La2AlSi (space group P21/m), (100) surface, 11.7 Å thick layer by r2SCAN+SOC → density of states within about 0.2 eV of the Fermi level 1.128 states/eV per atom
ZrRhCuIn (space group F-43m), (110) surface, 11.3 Å film by MS-PBEl → density of states within about 0.2 eV of the Fermi level 0.631 states/eV per atom
La2Rh2Zn, thin film exposing the (001) face, slab thickness of about 12 Å, surface indexed in the ordered cell by GGA-PBEsol → density of states within about 0.2 eV of the Fermi level 0.649 states/eV per atom
Sr2Ni3 (space group Immm), (100) surface, 6.3 Å thick layer by HISS → density of states within about 0.2 eV of the Fermi level 0.521 states/eV per atom
ZrNi2Ge3 (space group I4/mmm), (001) surface, 11.9 Å film by DFT-LDA → density of states within about 0.2 eV of the Fermi level 0.655 states/eV per atom
RuPdGa2 (space group Fm-3m), (110) surface, 4.3 Å thick layer by HSE → density of states within about 0.2 eV of the Fermi level 0.408 states/eV per atom
Au3Ag5 (space group I-4m2), (100) surface, 4.1 Å thick layer by HISS → density of states within about 0.2 eV of the Fermi level 0.230 states/eV per atom
Fe3Al2 (space group Fdd2), (010) surface, 12.3 Å film by r²SCAN (remark: doubtful: the cells may differ in a second way, such as a distortion that only some of them made, so their differences needn't come from the stated change) → density of states within about 0.2 eV of the Fermi level 0.557 states/eV per atom, spin polarisation near the Fermi level -30.21 %, largest spin moment on one atom 2.620 μB
Mo2ReSe6 (space group Cm) by HSE06+D3(BJ) → density of states within about 0.2 eV of the Fermi level 0.297 states/eV per atom
Sc2TaNbGe2 (space group P-4m2), (001) surface, 7.4 Å thick layer by r2SCAN+SOC (remark: doubtful) → density of states within about 0.2 eV of the Fermi level 0.872 states/eV per atom
TiPd2Sn (space group I4/mmm), (100) surface, 8.5 Å thick layer by TM → density of states within about 0.2 eV of the Fermi level 1.026 states/eV per atom
CeRh2Ge2 (space group I4/mmm) by HSE → density of states within about 0.2 eV of the Fermi level 0.353 states/eV per atom